Computed values

1. Ag-Au compound Ag6Au7 (R-3m, rhombohedral), (10-17) facet: r²SCAN work function 4.64 eV
2. cesium zinc phosphide Cs4ZnP2 (R-3m, rhombohedral), (10-11) facet: r2SCAN+U surface energy per unit area 0.17 J m⁻²
3. Sr-Ir-Ga compound SrIrGa4 (Pmma, orthorhombic): r²SCAN net magnetization 0.00 μB per atom
4. Pd4Cu (I4/mmm): r²SCAN (remark: the magnetic order is undecided) maximum local magnetic moment 0.35 Bohr magnetons, volume magnetization μ0M 0.18 T, magnitude of the spin polarisation P at the Fermi energy 63 %, energy advantage of parallel spin alignment over the best alternative arrangement 1 meV per magnetic atom